Within r2SCAN+rVV10, AlMe3 adsorbed on bare amorphous InGaZnO4 (coverage 0.86 per nm², reacted: split into AlC2H6 (on O and Zn) and CH3 (on In), 1 Al-C bond opened) (remark: not checked against measurements; one small patch, and a learned potential made the glass; counts from the monomer, though the vapour can be largely dimers; other products may be lower) is found to have a reactive adsorption energy from the gas (negative if exothermic) of -3.76 eV.
Within RPBE//rev-vdW-DF2, the reaction Ru(dmbd)* → Ru* + dmbd* on Ru/Si-terminated CsCl-type RuSi(110) (dmbd: 2,3-dimethylbutadiene) (remark: this method puts whole depositions too far uphill) is found to have an energy change of the surface reaction, each species adsorbed on its own of 1.52 eV.
wurtzite ZnO with Li on 4.17% of the cation sites and Y on 4.17% of the cation sites (stress-free, one quasi-random Zn44Li2Y2O48 cell) was studied in r2SCAN+rVV10, where its average Bader charge of Zn equals 1.28 e, its average Bader charge of Li equals 0.89 e, its average Bader charge of Y equals 2.15 e and its average Bader charge of O equals -1.30 e.
Within r2SCAN+rVV10, the reaction O-Mo(NtBu)2(NMe2)* → O-Mo(NtBu)(NMe2)(NH)* + Me2C=CH2 (alkene elimination; following O-H* + Mo(NtBu)2(NMe2)2 → O-Mo(NtBu)2(NMe2)* + HNMe2; the grafted Mo is bonded to one O of the surface) on α-cristobalite SiO2(101) with 4.9 single silanols per nm² (1.63 nm² cell) (remark: not checked against measurements; a lower path may exist) is found to have a ΔE‡ (from an intermediate) of 2.20 eV, an E_b,rev from an intermediate state of 0.83 eV and an overall energy barrier including desorption (largest rise from any state to a later one) of 2.24 eV.
Within ωB97M-V//ωB97X-D3(BJ), the gas-phase dissociation CFClBr⁺ → CClBr + F⁺ (remark: not checked against measurements) is found to have a dissociation energy at 0 K of 13.62 eV.
Within RPBE, the hcp Ru(0001) / Al-terminated θ-CuAl2(110) junction (listed from the bottom up, matched at 13:4 surface cells, strained by up to 0.8%, each crystal's close-packed rows turned from the last one's by 14°) (remark: the same calculation in r2SCAN missed its lab check; an idealized interface) is found to have an adhesion work of CuAl2 atop Ru of 2.51 J m⁻².
Within HSE06 on r2SCAN+rVV10 geometries, Pca2₁ Hf0.5Zr0.5O2 with 6.25% Ga on cation sites, compensated by vacancies on 1.56% of O sites (clamped to the polar phase's (001) plane at 0% biaxial strain, in its own lowest orientation, one quasi-random Hf15Zr15Ga2O63 cell) (remark: not checked against measurements) is found to have a calculated band gap (counting any defect levels) of 5.1 eV.
Within ωB97M-V//r2SCAN+rVV10, the reaction Mg (adatom) + Ga (top layer) → Mg (top layer) + Ga (adatom) (an adatom's exchange into the top layer) on clean GaN (10-10) facet (1.32 nm² cell) (remark: not checked against measurements) is found to have a reaction energy (ΔE_rxn) of -1.12 eV.
Within r2SCAN on HSE06 geometries, the Va_Si–Va_C complex in 3C-silicon carbide (space group F-43m) (3C polytype, charge 0, spin 1, about C3v symmetry, nucleus: Si with 4 C at 1.83 to 1.91 Å, 1.83 Å from the atom with the most spin, mean of 3 alike) (remark: the isotropic part lacks core polarization) is found to have a ²⁹Si Fermi contact term of 12.1 MHz and a silicon-29 dipolar hyperfine coupling constant (A∥ − A_iso)/2 of 0.13 MHz.
Within rev-vdW-DF2//r2SCAN+rVV10, the reaction NH2(surface) + HF(g) → F(surface) + NH3(g) on AlN (0001) face bearing NH3 on one in four first-layer Al atoms and NH2 on all the others, once F has displaced 1.0 NH2/nm² (1.00 nm² cell) (remark: not checked against measurements; the polar slab has an unscreened field) is found to have a mean reaction energy between zero coverage and this coverage of -1.66 eV.
Within RPBE on r2SCAN geometries, slip by 1/2[1-11] on the (110) plane in RuAl (ruthenium aluminide) (space group Pm-3m) (under 3% compressive strain along the plane's normal, counting the work against that constant stress) (remark: not checked against measurements) is found to have an unstable stacking fault energy γ_usf with relaxation only normal to the slip plane of 1225 mJ/m² and a γ-surface energy at the full slip vector, atoms relaxed only perpendicular to the slip plane of 876 mJ/m².
a short-circuited NiAl/PbTiO3/NiAl (001) heterostructure with Ni-terminated NiAl and with PbTiO3 in the tetragonal P4mm phase (17 cation planes thick, ending in PbO, CsCl-type NiAl strained to fit the film, abrupt single-domain model) was studied in PBEsol with a finer k-mesh on r2SCAN+rVV10 geometries (remark: the same calculation in r2SCAN+rVV10 missed its lab check; a band edge may be pinned at the Fermi level; includes any change in the interface's bonding), where its ΔΦ_B for electrons (P away from electrode − P toward electrode) equals 0.61 eV.
Within PBEsol + Boltzmann transport with a constant mean free path, NaMo6Se8 (space group R-3) (r2SCAN structure) (remark: the same calculation in r2SCAN missed its lab check) is found to have a normal Hall coefficient at 295 K (low field along a, negative for n-type conduction) of 8.56 ×10⁻¹⁰ m³/C, a 295 K low-field ordinary Hall coefficient (B along c, electrons negative, holes positive) of 0.753 ×10⁻¹⁰ m³/C and an orientation-averaged normal Hall coefficient at 295 K (low field, negative for n-type conduction) of 5.96 ×10⁻¹⁰ m³/C.
interstitial H in amorphous Ga2O3 (180-atom sample no. 2, Fermi level at the conduction band minimum, against ½H2) was studied in DD-PBE0 (remark: a learned potential made the glass; not checked against measurements), where its formation energy at the most stable site in charge state +1 equals 0.50 eV and its energy of formation at the most favourable site (charge -1, only the hydride included at -1) equals -0.78 eV.
a W adatom on Ru(10-10) was studied in RPBE (remark: the same calculation in r2SCAN+rVV10 missed its lab check on barriers; the program warned about an electronic state; the slab's magnetism may be an artefact), where its E_a for hopping along the fast-diffusion direction equals 0.453 eV, its ΔE_hop, second easiest direction equals 1.198 eV and its activation energy for adatom exchange with a surface atom equals 1.450 eV.
The recoil ejection of Hf from the surface of clean (-111) surface of monoclinic HfO2 (kick along the outward normal to the Hf atom, which has 6 Hf-O bonds to the surface and lies 0.91 Å below the highest atom, 1.31 nm² cell at 0 K) was studied in r2SCAN molecular dynamics (remark: not checked against measurements), where its kinetic energy left in the outward centre-of-mass motion of HfO2 once free of the surface, estimated for a recoil of 17.38 eV equals 0.37 eV, its kinetic energy left in the outward centre-of-mass motion of HfO2 once free of the surface, estimated for a recoil of 21.65 eV equals 3.72 eV and its kinetic energy left in the outward centre-of-mass motion of HfO2 once free of the surface, estimated for a recoil of 34.77 eV equals 13.70 eV.